Simulation summary

formula & system & theory & average Ni-Si bonding distance, added atoms to substrate atoms [Å] & average Si-Si bond length between deposited atoms and substrate atoms [Å] \\
\hline
single Si adsorbate per surface cell on the (010) surface of MnP-type NiSi & 114 Å² surface cell & r2SCAN & 2.61 & 2.45 \\